Computed values

With r2SCAN+rVV10, we obtain for the reaction C-C + HBr → C-Br + H-C of one molecule with one C-C bond in hydrogen-containing amorphous carbon (36 at.% H, cell formula C96H54) (typical 1.58 Å C–C bond, attacked C bonded to 2 H and 2 C, leaving C to 1 H and 3 C at angles 101°, 106°, 113° to the bond, molecule adjacent but unreacted) (remark: the glass is a bond-switching model) a Bader charge on C at the site of attack of 0.04 e, a Bader charge on the leaving C atom of 0.06 e, a Bader charge of the bromine from the molecule of -0.12 e and a q_Bader(transferred H) of 0.13 e.